crystal, symmetry, system, theory, remark, result
CdMgSSe, R3m, "neutral S-on-Se antisite, 28-atom cell", GGA-PBEsol, -, mean radial displacement of the defect's first coordination shell (positive outward) -0.089 Å; max. displacement of host atoms 0.111 Å
Pt3S2Se4, No. 12, "(010) surface, 11.1 Å film", DFT-LDA, -, workfunction 5.44 eV
Zr2GaBi, Amm2, "(010) surface, 3.9 Å film", GGA-PBE, doubtful: it includes the strain energy of another functional's geometry, surface formation energy 1.32 J/m2
NaBiSe2, I41/amd, -, PBEsol+D3(BJ), doubtful: it includes the strain energy of another functional's geometry, formation energy -0.71 eV/atom